Relaxed structures from a DFT study of an As vacancy near the interface of Al2O3 on As-terminated GaAs(001)

They can include metastable forms and reference structures, such as a clean host or a free molecule. Learned potentials proposed many of the starting structures, and made any amorphous part.

A periodic cell (Al56As55Ga48H4O78, charge +1), relaxed in r2SCAN:
241
Lattice="11.3358 0 0 0 11.3358 0 -0.0883 -0.3394 31.3893" pbc="T T T"
As 9.621 3.447 0.057
As 3.631 3.501 0.28
As 1.118 6.508 0.282
As 7.537 7.287 0.321
As 0.871 0.388 0.39
H 0.055 5.451 0.531
As 10.327 10.007 0.562
As 4.858 10.14 0.746
As 6.569 0.573 0.926
Ga 8.577 5.262 1.408
Ga 11.166 2.503 1.631
Ga 2.708 5.253 1.702
Ga 5.383 2.659 1.764
Ga 0.041 8.048 1.825
Ga 5.9 8.163 1.887
Ga 2.761 11.004 1.894
Ga 8.581 10.925 2.089
As 7.079 3.952 3.015
As 4.244 6.721 3.057
As 9.846 6.655 3.136
As 1.324 3.83 3.164
As 4.131 1.147 3.297
As 9.946 1.144 3.305
As 1.45 9.466 3.259
As 7.15 9.521 3.461
Ga 5.66 5.312 4.503
Ga 8.421 2.554 4.585
Ga 11.281 5.268 4.572
Ga 2.882 8.054 4.625
Ga 0.015 10.953 4.639
Ga 2.718 2.525 4.693
Ga 8.559 8.027 4.723
Ga 5.614 11.02 4.673
As 7.068 1.098 6.037
As 4.238 3.934 6.004
As 9.874 3.889 6.05
As 1.407 6.665 6.006
As 1.385 1.031 6.092
As 7.044 6.662 6.053
As 4.229 9.54 6.053
As 9.956 9.524 6.063
Ga 5.633 2.506 7.428
Ga 8.501 10.97 7.426
Ga 11.276 2.433 7.475
Ga 2.82 5.3 7.454
Ga 8.481 5.289 7.472
Ga 0.042 8.107 7.451
Ga 5.671 8.139 7.453
Ga 2.816 10.952 7.488
As 9.905 0.983 8.923
As 4.254 1.063 8.856
As 1.385 3.867 8.855
As 7.068 3.876 8.874
As 4.226 6.748 8.866
As 9.917 6.722 8.859
As 1.409 9.521 8.904
As 7.105 9.556 8.866
Ga 5.652 5.327 10.235
Ga 8.461 2.425 10.269
Ga 2.809 2.457 10.261
Ga 0 5.315 10.268
Ga 2.831 8.145 10.33
Ga 8.561 8.172 10.29
Ga 5.703 11.007 10.261
Ga 11.296 10.84 10.376
As 4.271 3.904 11.628
As 1.393 1.013 11.658
As 9.891 3.87 11.673
As 1.415 6.688 11.709
As 7.076 6.784 11.678
As 4.29 9.607 11.674
As 7.118 1.027 11.755
As 9.945 9.369 11.91
Ga 8.195 5.06 12.926
Ga -0.037 2.406 13.056
Ga 5.673 2.532 13.057
Ga 2.857 5.269 13.062
Ga 5.684 8.214 13.108
Ga 2.849 10.994 13.083
Ga 8.557 10.944 13.2
Ga 11.288 7.704 13.433
As 4.169 1.27 14.449
As 1.341 3.874 14.371
As 1.397 9.5 14.382
As 4.245 6.846 14.458
As 9.933 1.083 14.587
As 6.986 9.664 14.634
As 6.976 3.919 14.674
Ga 11.178 5.609 15.338
Ga 5.617 -0.014 15.894
Ga 2.846 8.293 15.906
Ga 0.124 10.965 15.855
Ga 2.701 2.6 15.983
Ga 8.593 2.587 16.032
Ga 5.395 5.381 15.998
Ga 8.21 8.619 16.459
As 1.837 6.232 16.886
As 10.184 4.088 17.079
As 10.428 9.127 17.065
As 3.735 10.291 17.161
As 1.837 0.644 17.376
As 3.577 4.484 17.418
As 7.107 1.166 17.478
As 6.946 6.773 17.538
H 6.083 2.279 17.718
H 1.234 6.433 18.26
Al 8.71 5.323 18.526
Al 10.116 9.82 19.329
Al 4.271 10.297 19.517
O 9.669 6.189 19.71
Al 6.37 7.453 19.781
O 8.508 10.248 19.831
O 8.244 4.285 20.018
O 5.374 0.317 20.077
O 10.922 8.337 20.079
O 5.051 8.759 20.051
O 2.74 2.02 20.242
O 2.232 7.515 20.229
O 2.612 10.345 20.188
Al 7.336 0.091 20.301
O 0.108 10.674 20.315
Al 1.49 0.601 20.375
O 5.474 3.285 20.398
Al 1.216 9.111 20.409
O 5.127 6.29 20.5
O 8.251 1.602 20.572
Al 4.46 1.812 20.561
O 0.252 1.994 20.559
O 0.328 4.667 20.582
Al 3.923 7.578 20.738
Al 7.253 3.083 20.765
O 2.82 4.72 20.808
Al 1.517 5.949 20.778
Al 1.522 3.298 20.917
Al 9.862 4.796 20.902
O 7.715 7.84 20.851
Al 9.581 7.474 20.956
Al 4.573 4.717 21.139
Al 9.989 1.679 21.267
O 9.68 3.295 22.042
Al 7.828 9.135 22.106
O 7.272 10.845 22.091
O 9.686 6.07 22.179
O 9.582 8.93 22.195
O 1.079 9.109 22.188
O 1.768 0.649 22.254
O 4.401 1.708 22.328
Al 10.928 10.133 22.404
O 10.172 0.418 22.468
O 1.277 6.388 22.504
O 3.724 7.726 22.474
O 7.001 2.936 22.554
O 1.451 3.458 22.864
O 4.826 4.526 22.856
O 4.169 10.266 22.937
Al 3.394 0.401 23.001
Al 2.027 7.918 23.044
O 6.614 8.497 23.281
Al 4.869 8.805 23.34
Al 5.439 2.637 23.423
Al 8.556 3.076 23.394
Al 1.328 1.81 23.554
Al 7.51 0.228 23.731
Al 1.277 5.067 23.694
Al 9.505 5.94 23.911
O 8.635 1.548 24.19
O 11.193 10.349 24.204
O 6.014 0.938 24.338
O 8.463 4.508 24.369
Al 10.041 0.42 24.544
O 2.724 1.133 24.48
O 8.733 7.402 24.473
O 8.631 10.402 24.547
O -0.045 1.813 24.608
Al 4.566 5.048 24.599
O 11.072 5.37 24.647
O 2.728 5.61 24.581
O 2.013 8.476 24.7
O 4.946 3.314 24.947
Al 6.654 7.655 24.924
O 4.853 8.22 25.001
O 6.252 5.919 25.056
Al 9.08 8.886 25.373
Al 0.744 9.527 25.425
Al 7.479 4.873 25.851
Al 3.421 9.023 25.864
O 4.238 10.602 25.924
Al 5.605 0.37 25.981
Al 2.85 0.554 26.173
O 7.537 8.515 26.305
O 10.695 8.759 26.314
Al -0.027 1.989 26.394
Al 2.701 6.034 26.381
O 1.914 10.338 26.404
O 10.291 0.511 26.492
O 4.11 5.024 26.481
Al 10.8 5.115 26.484
O 8.968 5.613 26.618
Al 4.711 3.378 26.728
O 4.449 1.512 26.83
O 1.7 1.869 26.812
O 6.977 0.057 26.921
O 10.594 3.463 26.958
O 6.533 3.817 26.972
O 1.109 5.612 26.968
O 3.127 7.676 26.997
Al 7.691 8.382 28.034
Al 11.093 8.669 28.136
Al 10.317 0.306 28.269
O 3.737 3.138 28.425
Al 8.815 5.637 28.402
O 7.399 6.713 28.507
Al 6.925 0.122 28.642
Al 1.722 2.355 28.563
O 9.385 8.587 28.645
Al 4.429 1.379 28.746
O 11.193 1.763 28.711
Al 6.796 3.551 28.746
O 10.53 5.498 28.683
O 1.017 7.606 28.71
O 0.181 10.332 28.664
Al 2.942 7.69 28.79
O 8.467 3.999 28.884
Al 1.027 5.725 28.915
O 5.123 -0.26 28.981
O 6.218 1.91 28.995
O 8.791 0.003 29.107
O 2.647 0.876 29.063
Al 10.529 3.522 29.079
O 1.051 3.883 29.147
O 2.893 5.88 29.087
O 7.09 9.531 29.248
O 4.829 7.772 29.308
O 5.644 4.838 29.405
O 2.93 9.416 29.389
Al 3.886 4.47 29.643
Al 1.738 10.734 29.562
Al 4.749 9.533 29.747
Al 6.087 6.545 29.764
Al 8.788 9.731 29.978
H 6.851 0.407 30.858

A periodic cell (Al56As55Ga48H4O78, charge -1), relaxed in r2SCAN:
241
Lattice="11.3358 0 0 0 11.3358 0 -0.0883 -0.3394 31.3893" pbc="T T T"
As 9.621 3.469 0.05
As 3.635 3.535 0.257
As 1.121 6.537 0.268
As 7.529 7.305 0.311
As 0.863 0.399 0.377
H 0.052 5.478 0.487
As 10.313 10.02 0.552
As 4.843 10.149 0.733
As 6.552 0.586 0.92
Ga 8.563 5.278 1.412
Ga 11.147 2.518 1.641
Ga 2.693 5.267 1.7
Ga 5.365 2.675 1.764
Ga 0.024 8.06 1.823
Ga 5.881 8.171 1.882
Ga 2.739 11.011 1.895
Ga 8.561 10.935 2.088
As 7.057 3.97 3.014
As 4.221 6.734 3.059
As 9.823 6.672 3.132
As 1.304 3.845 3.163
As 4.106 1.16 3.289
As 9.92 1.156 3.306
As 1.421 9.48 3.262
As 7.126 9.531 3.457
Ga 5.633 5.324 4.521
Ga 8.393 2.569 4.599
Ga 11.253 5.285 4.582
Ga 2.845 8.061 4.638
Ga 2.692 2.53 4.704
Ga 8.527 8.038 4.738
Ga 5.582 11.027 4.681
Ga 11.316 10.965 4.662
As 7.028 1.112 6.037
As 4.205 3.94 6.012
As 1.369 6.673 6.019
As 1.352 1.048 6.106
As 9.837 3.918 6.053
As 7.006 6.678 6.068
As 9.917 9.534 6.077
As 4.184 9.553 6.053
Ga 5.598 2.51 7.457
Ga 11.243 2.471 7.496
Ga 2.78 5.3 7.484
Ga 8.446 5.311 7.511
Ga -0.005 8.111 7.487
Ga 5.607 8.146 7.479
Ga 2.766 10.948 7.521
Ga 8.451 10.983 7.451
As 9.858 1.03 8.905
As 4.204 1.069 8.874
As 1.357 3.88 8.903
As 7.019 3.889 8.893
As 4.164 6.743 8.892
As 9.875 6.737 8.895
As 1.361 9.523 8.93
As 7.033 9.568 8.868
Ga 2.766 2.439 10.329
Ga 8.444 2.469 10.303
Ga 5.601 5.332 10.284
Ga 8.499 8.216 10.33
Ga 5.629 10.995 10.303
Ga -0.019 5.357 10.355
Ga 2.726 8.086 10.4
Ga 11.196 10.861 10.373
As 1.357 0.966 11.698
As 7.06 1.057 11.737
As 4.201 3.912 11.691
As 9.843 3.92 11.697
As 7.046 6.728 11.669
As 4.196 9.574 11.698
As 1.266 6.779 11.88
As 9.948 9.384 11.868
Ga 11.26 2.44 13.024
Ga 5.664 2.541 13.115
Ga 2.769 5.316 13.135
Ga 5.654 8.17 13.063
Ga 8.533 10.924 13.117
Ga 8.465 5.392 13.173
Ga 2.718 10.853 13.209
As 1.188 9.207 14.32
As 4.217 1.123 14.439
As 1.406 3.739 14.447
As 9.946 1.048 14.515
As 4.282 6.764 14.51
As 7.003 9.58 14.547
As 7.074 3.879 14.636
Ga 9.937 6.607 14.751
Ga 0.209 10.921 15.769
Ga 2.79 8.196 15.851
Ga 5.638 11.129 15.897
Ga 2.843 2.449 15.986
Ga 8.582 2.433 16.04
Ga 0.072 5.095 15.975
Ga 5.527 5.263 15.989
Ga 8.467 8.287 16.075
As 2.095 5.986 17.117
As 9.747 10.019 17.094
As 3.699 10.179 17.151
As 1.863 0.572 17.377
As 7.107 0.974 17.51
As 10.146 3.615 17.474
As 3.833 4.232 17.453
As 7.05 6.701 17.481
H 6.051 2.067 17.752
H 1.531 6.066 18.545
Al 8.721 5.233 18.558
Al 10.076 9.851 19.402
Al 4.268 10.279 19.478
O 9.758 6.133 19.669
Al 6.421 7.407 19.701
O 10.936 8.341 19.957
O 5.105 8.757 20.019
O 5.336 0.309 20.072
O 8.2 4.364 20.138
O 8.453 10.156 20.094
Al 7.297 0.143 20.23
O 2.745 2.007 20.249
O 2.273 7.536 20.227
O 2.609 10.336 20.183
Al 1.503 0.588 20.373
O 5.5 3.261 20.412
O 5.153 6.275 20.444
Al 1.229 9.096 20.384
O 0.088 10.668 20.401
O 8.273 1.621 20.542
Al 4.462 1.809 20.549
O 0.277 1.976 20.586
O 0.368 4.641 20.609
Al 1.565 5.934 20.707
Al 3.976 7.577 20.697
Al 7.264 3.088 20.796
O 2.859 4.699 20.78
O 7.77 7.767 20.774
Al 1.551 3.285 20.915
Al 9.903 4.773 20.894
Al 9.618 7.436 20.898
Al 4.608 4.713 21.107
Al 10.002 1.678 21.261
Al 7.896 9.257 21.839
O 9.711 3.285 22.05
O 9.629 8.92 22.137
O 7.227 10.935 22.086
O 9.752 6.07 22.15
O 1.091 9.077 22.162
O 1.785 0.633 22.263
O 4.415 1.709 22.325
O 3.795 7.729 22.434
Al 10.96 10.144 22.364
O 10.161 0.422 22.479
O 1.349 6.381 22.455
O 7.026 2.925 22.578
O 4.859 4.542 22.831
O 1.501 3.454 22.864
Al 3.415 0.403 22.997
Al 2.093 7.917 22.991
O 4.162 10.258 22.962
O 6.706 8.541 23.155
Al 4.963 8.823 23.256
Al 5.46 2.624 23.422
Al 8.587 3.077 23.4
Al 1.36 1.812 23.547
Al 7.527 0.239 23.72
Al 1.327 5.077 23.651
Al 9.552 5.95 23.871
O 8.651 1.562 24.214
O 11.222 10.348 24.173
O 6.031 0.951 24.348
O 8.514 4.524 24.355
O 8.768 7.402 24.444
Al 10.062 0.424 24.511
O 2.756 1.145 24.479
O 8.669 10.429 24.541
O -0.019 1.815 24.589
Al 4.612 5.07 24.565
O 11.12 5.386 24.613
O 2.768 5.621 24.56
O 2.075 8.483 24.654
Al 6.758 7.677 24.804
O 4.965 3.333 24.93
O 4.947 8.248 24.928
O 6.303 5.943 25.006
Al 9.132 8.904 25.321
Al 0.796 9.525 25.376
Al 7.52 4.906 25.825
Al 3.501 9.012 25.789
O 4.268 10.605 25.942
Al 5.629 0.378 25.981
Al 2.871 0.556 26.167
O 7.588 8.531 26.25
O 10.743 8.761 26.271
Al -0.005 2 26.368
Al 10.839 5.126 26.44
Al 2.735 6.045 26.352
O 1.927 10.355 26.373
O 10.316 0.531 26.487
O 4.154 5.052 26.462
O 9.015 5.637 26.599
Al 4.741 3.4 26.708
O 4.473 1.528 26.821
O 1.719 1.878 26.807
O 7.001 0.071 26.921
O 10.632 3.482 26.931
O 6.569 3.846 26.945
O 1.139 5.63 26.947
O 3.176 7.691 26.949
Al 7.723 8.411 27.978
Al 11.128 8.699 28.091
Al 10.339 0.333 28.259
O 3.772 3.166 28.405
Al 8.852 5.666 28.38
O 7.435 6.745 28.479
Al 6.951 0.145 28.638
Al 1.729 2.369 28.554
O 9.419 8.615 28.602
O 0.205 10.357 28.645
Al 4.453 1.409 28.734
O 11.209 1.791 28.716
Al 6.825 3.582 28.721
O 10.56 5.519 28.692
O 1.05 7.633 28.666
Al 2.972 7.718 28.744
O 8.496 4.028 28.86
Al 1.054 5.752 28.896
O 5.148 -0.229 28.985
O 6.247 1.94 28.976
O 8.815 0.026 29.1
O 2.668 0.9 29.056
Al 10.552 3.554 29.089
O 1.079 3.907 29.134
O 2.92 5.909 29.061
O 7.12 9.545 29.211
O 4.853 7.802 29.271
O 5.672 4.87 29.376
O 2.949 9.44 29.358
Al 3.914 4.499 29.623
Al 1.756 10.756 29.555
Al 6.115 6.579 29.731
Al 4.761 9.558 29.732
Al 8.811 9.74 29.948
H 6.847 0.41 30.852

A periodic cell (Al56As55Ga48H4O78, charge +3), relaxed in r2SCAN:
241
Lattice="11.3358 0 0 0 11.3358 0 -0.0883 -0.3394 31.3893" pbc="T T T"
As 10.133 4.01 0.231
As 3.588 3.524 0.284
As 1.122 6.529 0.321
As 7.502 7.32 0.344
As 0.852 0.391 0.39
H 11.288 5.243 0.438
As 10.303 10.015 0.57
As 4.826 10.147 0.738
As 6.531 0.573 0.932
Ga 8.472 5.405 1.584
Ga 11.281 2.46 1.733
Ga 2.708 5.267 1.727
Ga 5.328 2.656 1.758
Ga 0.015 8.058 1.842
Ga 5.862 8.193 1.903
Ga 2.745 11.013 1.904
Ga 8.546 10.921 2.092
As 7.039 3.936 3.031
As 4.219 6.75 3.082
As 1.35 3.858 3.238
As 9.843 6.7 3.222
As 4.112 1.153 3.316
As 9.899 1.165 3.303
As 1.435 9.477 3.27
As 7.124 9.535 3.481
Ga 5.638 5.338 4.522
Ga 8.406 2.582 4.619
Ga 11.271 5.279 4.631
Ga 0 10.976 4.64
Ga 2.737 2.533 4.746
Ga 2.86 8.073 4.654
Ga 5.598 11.038 4.695
Ga 8.535 8.077 4.78
As 4.244 3.955 6.031
As 1.397 6.688 6.033
As 1.367 1.044 6.102
As 7.054 1.115 6.053
As 9.856 3.899 6.08
As 7.025 6.679 6.071
As 4.211 9.559 6.068
As 9.947 9.569 6.085
Ga 11.265 2.441 7.501
Ga 5.63 2.525 7.457
Ga 2.811 5.318 7.477
Ga 8.463 5.309 7.496
Ga 0.027 8.134 7.472
Ga 5.651 8.156 7.473
Ga 2.796 10.967 7.506
Ga 8.489 11 7.454
As 9.895 1 8.942
As 4.241 1.076 8.86
As 1.377 3.88 8.861
As 7.059 3.892 8.893
As 9.903 6.744 8.864
As 4.213 6.764 8.879
As 1.397 9.539 8.917
As 7.09 9.574 8.871
Ga 5.642 5.348 10.248
Ga 8.455 2.444 10.287
Ga 2.8 2.473 10.271
Ga -0.013 5.331 10.272
Ga 2.821 8.165 10.344
Ga 8.546 8.189 10.296
Ga 5.691 11.024 10.27
Ga 11.283 10.853 10.396
As 4.265 3.914 11.627
As 1.386 1.027 11.659
As 9.884 3.891 11.676
As 1.407 6.699 11.705
As 7.064 6.803 11.677
As 4.283 9.622 11.675
As 7.11 1.039 11.754
As 9.934 9.38 11.908
Ga 8.18 5.078 12.924
Ga 11.29 2.422 13.055
Ga 5.669 2.544 13.056
Ga 2.856 5.286 13.06
Ga 5.676 8.232 13.111
Ga 2.845 11.014 13.084
Ga 8.546 10.953 13.198
Ga 11.285 7.723 13.428
As 4.165 1.286 14.441
As 1.339 3.886 14.357
As 4.237 6.859 14.45
As 1.393 9.513 14.367
As 9.927 1.088 14.572
As 6.981 9.677 14.627
As 6.964 3.933 14.666
Ga 11.18 5.633 15.319
Ga 0.122 10.977 15.842
Ga 5.614 0.001 15.882
Ga 2.842 8.312 15.895
Ga 2.693 2.611 15.976
Ga 8.583 2.59 16.008
Ga 5.385 5.395 15.995
Ga 8.209 8.625 16.446
As 1.825 6.256 16.869
As 10.168 4.116 17.024
As 10.43 9.128 17.039
As 3.734 10.305 17.142
As 1.833 0.652 17.358
As 3.56 4.501 17.404
As 7.104 1.184 17.458
As 6.942 6.779 17.517
H 6.082 2.3 17.692
H 1.21 6.451 18.239
Al 8.704 5.329 18.501
Al 10.121 9.822 19.309
Al 4.276 10.293 19.498
O 9.673 6.19 19.677
Al 6.373 7.453 19.764
O 8.512 10.246 19.805
O 8.254 4.276 19.982
O 5.055 8.757 20.032
O 5.383 0.311 20.057
O 10.929 8.336 20.051
O 2.748 2.013 20.218
O 2.24 7.514 20.202
O 2.616 10.345 20.163
Al 7.341 0.083 20.291
O 0.109 10.671 20.308
Al 1.498 0.597 20.359
O 5.479 3.28 20.373
Al 1.225 9.106 20.387
Al 4.468 1.806 20.539
O 0.259 1.988 20.537
O 0.335 4.664 20.547
O 5.135 6.285 20.48
O 8.258 1.595 20.552
Al 7.259 3.078 20.733
Al 1.524 5.947 20.743
Al 3.929 7.571 20.716
O 2.826 4.718 20.781
O 7.72 7.838 20.829
Al 1.53 3.296 20.88
Al 9.87 4.792 20.866
Al 9.586 7.474 20.924
Al 4.578 4.711 21.113
Al 9.995 1.675 21.243
O 9.688 3.294 22.014
O 9.691 6.068 22.141
Al 7.835 9.127 22.088
O 7.277 10.836 22.075
O 1.778 0.64 22.234
O 9.589 8.926 22.173
O 1.089 9.106 22.166
O 4.41 1.701 22.308
Al 10.938 10.13 22.37
O 10.178 0.417 22.455
O 7.007 2.937 22.526
O 1.284 6.388 22.471
O 3.734 7.718 22.454
O 1.461 3.453 22.83
O 4.825 4.512 22.834
O 4.165 10.256 22.949
Al 3.404 0.398 22.985
Al 2.036 7.916 23.018
O 6.625 8.489 23.27
Al 4.878 8.795 23.321
Al 5.446 2.642 23.394
Al 8.56 3.073 23.362
Al 1.338 1.809 23.518
Al 1.291 5.06 23.644
Al 7.511 0.225 23.711
Al 9.507 5.939 23.863
O 8.637 1.548 24.168
O 11.195 10.341 24.181
O 6.016 0.932 24.321
O 8.475 4.505 24.345
Al 10.045 0.416 24.493
O 2.729 1.139 24.465
O 2.736 5.6 24.549
O 8.747 7.389 24.466
O 8.634 10.401 24.534
O -0.037 1.813 24.573
Al 4.575 5.043 24.57
O 11.078 5.36 24.6
O 2.019 8.458 24.684
O 4.989 3.32 24.934
Al 6.659 7.652 24.911
O 6.254 5.916 25.041
O 4.86 8.215 24.99
Al 9.089 8.883 25.351
Al 0.751 9.517 25.395
Al 7.484 4.866 25.816
Al 3.428 9.017 25.843
O 4.241 10.6 25.928
Al 5.611 0.366 25.96
Al 2.853 0.542 26.147
Al -0.011 1.981 26.341
Al 2.701 6.042 26.33
O 7.551 8.498 26.3
O 10.704 8.757 26.301
Al 10.805 5.118 26.403
O 1.913 10.328 26.387
O 10.299 0.526 26.483
O 4.097 5.015 26.469
O 8.976 5.578 26.615
Al 4.725 3.379 26.707
O 4.459 1.517 26.819
O 1.696 1.847 26.815
O 6.981 0.056 26.908
O 10.631 3.467 26.941
O 1.101 5.629 26.932
O 6.553 3.83 26.974
O 3.129 7.669 26.985
Al 7.71 8.366 28.025
Al 11.106 8.677 28.113
Al 10.319 0.32 28.253
O 3.742 3.131 28.428
Al 8.824 5.602 28.393
O 7.429 6.696 28.531
Al 6.93 0.113 28.622
Al 1.746 2.355 28.552
O 9.402 8.594 28.64
Al 4.441 1.372 28.723
O 11.167 1.78 28.75
Al 6.816 3.539 28.73
O 10.535 5.485 28.694
O 1.017 7.601 28.71
O 0.184 10.343 28.661
Al 1.033 5.725 28.849
Al 2.947 7.686 28.776
Al 10.557 3.538 28.921
O 8.516 3.941 28.916
O 5.132 -0.265 28.976
O 6.234 1.904 28.998
O 8.794 0.023 29.112
O 2.655 0.877 29.073
O 1.062 3.89 29.103
O 2.885 5.882 29.111
O 7.107 9.523 29.24
O 4.838 7.766 29.302
O 5.662 4.824 29.414
O 2.931 9.411 29.385
Al 1.744 10.735 29.542
Al 3.893 4.468 29.634
Al 4.75 9.528 29.732
Al 6.091 6.537 29.759
Al 8.802 9.741 29.953
H 6.814 0.395 30.862

A periodic cell (Al56As55Ga48H4O78, charge +1), relaxed in r2SCAN:
241
Lattice="11.3358 0 0 0 11.3358 0 -0.0883 -0.3394 31.3893" pbc="T T T"
As 9.624 3.454 0.071
As 3.631 3.521 0.283
As 1.136 6.533 0.29
As 7.532 7.292 0.326
As 0.875 0.397 0.388
H 0.07 5.477 0.531
As 10.328 10.02 0.563
As 4.86 10.147 0.74
As 6.568 0.584 0.923
Ga 8.581 5.273 1.412
Ga 11.172 2.516 1.639
Ga 2.713 5.272 1.708
Ga 5.385 2.673 1.759
Ga 0.047 8.064 1.827
Ga 5.901 8.175 1.89
Ga 2.766 11.014 1.893
Ga 8.582 10.94 2.087
As 7.082 3.962 3.021
As 4.247 6.735 3.07
As 9.853 6.672 3.138
As 1.33 3.848 3.174
As 4.137 1.16 3.297
As 9.948 1.154 3.311
As 1.453 9.481 3.266
As 7.155 9.536 3.463
Ga 5.663 5.321 4.507
Ga 8.424 2.565 4.59
Ga 11.29 5.295 4.577
Ga 2.883 8.07 4.633
Ga 0.018 10.966 4.642
Ga 2.729 2.541 4.694
Ga 8.562 8.038 4.722
Ga 5.621 11.038 4.675
As 4.247 3.943 6.018
As 9.868 3.923 6.044
As 1.424 6.676 6.033
As 1.391 1.05 6.09
As 7.069 1.112 6.053
As 7.044 6.677 6.055
As 9.961 9.532 6.067
As 4.234 9.559 6.055
Ga 11.287 2.48 7.445
Ga 5.671 8.153 7.45
Ga 8.504 10.972 7.428
Ga 5.641 2.523 7.454
Ga 2.849 5.313 7.484
Ga 8.462 5.297 7.484
Ga 0.043 8.118 7.459
Ga 2.83 10.981 7.484
As 4.256 1.079 8.881
As 9.888 1.059 8.872
As 1.4 3.874 8.866
As 7.056 3.899 8.916
As 4.289 6.74 8.905
As 9.912 6.724 8.864
As 1.425 9.543 8.896
As 7.097 9.558 8.873
Ga 2.828 2.485 10.297
Ga 8.463 2.457 10.297
Ga 11.275 5.258 10.262
Ga 8.499 8.116 10.288
Ga 2.877 8.161 10.295
Ga -0.005 10.988 10.262
Ga 5.697 11.004 10.277
Ga 5.717 5.354 10.364
As 1.424 6.657 11.645
As 1.431 1.011 11.694
As 9.871 3.858 11.71
As 4.226 3.959 11.702
As 4.311 9.578 11.702
As 9.843 9.598 11.71
As 7.08 1.062 11.756
As 7.206 6.719 11.85
Ga 0.259 8.386 12.791
Ga -0.013 2.419 13.058
Ga 5.665 2.572 13.086
Ga 5.704 8.166 13.138
Ga 2.905 10.991 13.124
Ga 2.804 5.316 13.182
Ga 8.498 11.02 13.234
Ga 8.628 5.274 13.341
As 4.163 1.282 14.473
As 1.256 3.929 14.491
As 4.254 6.811 14.537
As 1.481 9.497 14.503
As 9.927 1.089 14.599
As 7.02 3.888 14.647
As 6.973 9.653 14.639
Ga 10.423 5.033 15.193
Ga 5.542 -0.088 15.909
Ga 0.068 10.952 15.885
Ga 2.686 2.578 16.035
Ga 5.458 5.276 15.987
Ga 8.464 2.463 16.086
Ga 2.801 8.059 16.083
Ga 8.194 8.594 16.459
H 1.112 5.545 16.625
As 10.422 9.06 17.044
As 3.676 10.203 17.173
As 10.094 3.819 17.278
As 1.801 0.606 17.385
As 7.033 1.033 17.514
As 3.812 4.282 17.496
As 6.946 6.746 17.527
As 2.098 6.107 17.633
H 6.038 2.165 17.774
Al 8.67 5.288 18.561
Al 10.143 9.797 19.318
Al 4.279 10.298 19.525
O 9.677 6.178 19.684
Al 6.382 7.449 19.775
O 8.545 10.253 19.811
O 5.371 0.317 20.074
O 8.21 4.318 20.077
O 10.953 8.324 20.074
O 5.084 8.77 20.058
O 2.736 2.019 20.232
O 2.631 10.384 20.203
Al 7.352 0.084 20.273
O 2.287 7.605 20.255
O 0.124 10.67 20.284
Al 1.495 0.609 20.379
O 5.483 3.272 20.412
Al 1.244 9.134 20.42
O 5.136 6.293 20.491
O 8.251 1.606 20.556
Al 4.456 1.811 20.553
O 0.253 1.988 20.554
O 0.323 4.651 20.558
Al 1.528 5.965 20.552
Al 7.248 3.078 20.79
O 2.826 4.716 20.755
Al 3.96 7.597 20.769
O 7.732 7.841 20.833
Al 1.524 3.309 20.902
Al 9.874 4.791 20.899
Al 9.599 7.466 20.936
Al 4.568 4.713 21.115
Al 9.991 1.675 21.257
O 9.685 3.287 22.041
Al 7.838 9.127 22.099
O 7.285 10.838 22.07
O 9.685 6.072 22.159
O 9.592 8.92 22.184
O 1.087 9.126 22.195
O 1.762 0.646 22.253
O 4.396 1.703 22.322
O 1.301 6.381 22.381
Al 10.928 10.126 22.407
O 10.17 0.408 22.456
O 3.756 7.718 22.5
O 7.007 2.925 22.571
O 1.462 3.454 22.834
O 4.82 4.524 22.837
O 4.176 10.268 22.943
Al 3.39 0.397 22.992
Al 2.031 7.89 23.002
O 6.625 8.497 23.278
Al 5.436 2.628 23.416
Al 8.566 3.073 23.398
Al 4.881 8.813 23.352
Al 1.333 1.818 23.542
Al 1.288 5.09 23.593
Al 7.514 0.226 23.713
Al 9.507 5.947 23.884
O 8.64 1.542 24.189
O 11.184 10.342 24.205
O 6.018 0.931 24.328
O 8.478 4.511 24.367
Al 10.042 0.417 24.54
O 2.727 1.137 24.473
O 2.716 5.624 24.536
O 8.739 7.401 24.466
O 8.63 10.399 24.538
O -0.041 1.81 24.593
Al 4.56 5.048 24.573
O 11.088 5.381 24.586
O 2.015 8.453 24.673
O 4.949 3.318 24.934
Al 6.663 7.656 24.922
O 6.258 5.92 25.047
O 4.871 8.231 25.014
Al 9.088 8.886 25.365
Al 0.752 9.504 25.401
Al 7.489 4.882 25.844
Al 3.42 9.023 25.851
O 4.239 10.604 25.924
Al 5.608 0.37 25.971
Al 2.851 0.548 26.159
Al 2.678 6.046 26.334
O 7.551 8.51 26.304
O 10.701 8.755 26.306
Al -0.022 1.992 26.375
O 4.082 5.025 26.45
Al 10.812 5.105 26.403
O 1.917 10.323 26.38
O 10.292 0.521 26.489
O 8.996 5.615 26.613
Al 4.707 3.387 26.713
O 4.453 1.517 26.819
O 1.699 1.855 26.81
O 6.979 0.057 26.914
O 10.614 3.473 26.928
O 1.088 5.632 26.949
O 6.531 3.833 26.963
O 3.118 7.674 26.98
Al 7.705 8.38 28.032
Al 11.102 8.679 28.125
Al 10.32 0.32 28.264
O 3.746 3.144 28.416
Al 8.837 5.628 28.399
O 7.42 6.709 28.51
Al 6.93 0.128 28.633
Al 1.719 2.354 28.555
O 9.397 8.598 28.643
Al 4.434 1.384 28.73
O 11.188 1.779 28.716
Al 6.799 3.556 28.733
O 1.018 7.611 28.703
O 0.188 10.344 28.657
O 10.532 5.487 28.757
Al 2.943 7.689 28.775
O 8.474 3.988 28.871
Al 1.024 5.729 28.895
O 5.128 -0.256 28.977
O 6.223 1.913 28.986
O 8.794 0.013 29.103
O 2.652 0.883 29.064
Al 10.539 3.54 29.101
O 1.066 3.888 29.141
O 2.89 5.884 29.082
O 7.099 9.531 29.245
O 4.837 7.774 29.295
O 5.646 4.842 29.399
O 2.935 9.417 29.379
Al 3.885 4.476 29.632
Al 1.745 10.738 29.557
Al 4.754 9.534 29.735
Al 6.095 6.547 29.755
Al 8.796 9.741 29.969
H 6.852 0.413 30.855
